* cubic La₄Bi₃ (I4̄3d): r2SCAN+rVV10 electronic DOS at the Fermi energy 0.68 per eV per atom
* orthorhombic Mg₁₄CrCu (Amm2): DFT-r2SCAN electronic DOS at the Fermi energy 0.33 per eV per atom
* tetragonal Ti₂CoAg (P4/mmm): DFT-r2SCAN electronic DOS at the Fermi energy 0.81 per eV per atom
* orthorhombic Sr₂AlSnS₅ (Cmc2₁): DFT-r2SCAN electronic DOS at the Fermi energy 0.30 per eV per atom
* V3Rh2Pt3 (Immm): DFT-r2SCAN electronic DOS at the Fermi energy 0.65 per eV per atom
* orthorhombic NiIr₂Zn₃ (Cmmm): DFT-r2SCAN electronic DOS at the Fermi energy 0.40 per eV per atom
* monoclinic Cu₆Se₂S (C2/m): DFT-r2SCAN electronic DOS at the Fermi energy 0.11 per eV per atom
* Ca2BiAs (P4/mmm): r2SCAN+rVV10 electronic DOS at the Fermi energy 0.40 per eV per atom
* ThRhSn (P-62m): DFT-r2SCAN electronic DOS at the Fermi energy 0.22 per eV per atom
* orthorhombic Ti₅FeCo₆ (Immm): DFT-r2SCAN electronic DOS at the Fermi energy 0.49 per eV per atom
* cubic Rb₃Mn₄F₁₂ (Im3̄m): r2SCAN+U electronic DOS at the Fermi energy 0.15 per eV per atom
* TiTaWRu (P4mm): DFT-r2SCAN electronic DOS at the Fermi energy 0.52 per eV per atom